Formula	Case	Theory	Remark	m*h,opt [m0]	Unscreened plasma energy ħω_p [eV]
P-4m2 GaAlAs₂ with 3.4×10²⁰ C atoms/cm³ occupying 1.56% of the As positions	chemically ordered alloy, periodic neutral impurities, r2SCAN lattice of the undoped host, spin-orbit coupling neglected	TASK on r2SCAN geometries	the same calculation in HSE06 missed its lab check	0.472	1.00
2H-MoSe2 (P63/mmc) with P on 1% of the Se sites (3.2×10²⁰ cm⁻³)	bulk layered crystal, periodic array of neutral dopants, at the undoped r2SCAN+rVV10 lattice, no spin-orbit coupling	LAK on r2SCAN+rVV10 geometries	the same calculation in HSE06 missed its lab check; the mass is rough, as the band is strongly mixed	1.05	0.651
AlP (F-43m) with C replacing 1.56% of the P atoms (3.8×10²⁰ cm⁻³)	periodic neutral impurities, r2SCAN lattice of the undoped host, spin-orbit coupling neglected	TASK on r2SCAN geometries	the same calculation in HSE06 missed its lab check	0.631	0.911
AlAs (F-43m) with Be replacing 1.56% of the Al atoms (3.4×10²⁰ cm⁻³)	periodic neutral impurities, r2SCAN lattice of the undoped host, spin-orbit coupling neglected	r2SCAN	the same calculation in HSE06 missed its lab check	0.549	0.926
2H-MoS₂ (P63/mmc) with a substitutional As_S density of 5.8×10²⁰ cm⁻³ (1.56% of the S sublattice)	non-SOC calculation, bulk layered phase, ordered array of charge-neutral dopants, undoped lattice constants from r2SCAN+rVV10	HSE06 on r2SCAN+rVV10 geometries	this method missed its lab check	0.796	0.999
F-43m phase of BAs with Ge-for-As substitution at 6.25% of the As positions (doping level 2.3×10²¹ cm⁻³)	periodic neutral impurities, r2SCAN lattice of the undoped host, spin-orbit coupling neglected	r2SCAN	the same calculation in HSE06 missed its lab check	0.385	2.86
Ge (Fd-3m) doped with 1.56 at.% substitutional Mg (6.8×10²⁰ cm⁻³)	neutral dopants on a regular lattice, r2SCAN cell of the dopant-free crystal, SOC off, L valley used for the CBM	LAK on r2SCAN geometries	the same calculation in HSE06 missed its lab check; the band is ill-defined at some k-points; the mass is rough, as the band is strongly mixed	0.379	2.23
F-43m phase of BP with Be-for-B substitution at 6.25% of the B positions (doping level 2.7×10²¹ cm⁻³)	periodic neutral impurities, r2SCAN lattice of the undoped host, spin-orbit coupling neglected	r2SCAN	the same calculation in HSE06 missed its lab check	0.455	2.85